Computed values

Within LAK on r2SCAN+rVV10 geometries, F-doped 2H-MoSe<sub>2</sub> (P63/mmc, 6.25% of Se sites substituted, 2.0×10²¹ cm⁻³) (bulk layered host, neutral dopants in periodic supercell geometry, lattice held at undoped r2SCAN+rVV10 values, site sym. m, w/o SOC) (remark: not checked against measurements; another form is close in energy, and other methods may prefer it) is found to have a fluorine character of the conduction band edge of 2.0 % and a CB edge exchange splitting (minority spin minus majority spin) of 0.019 eV.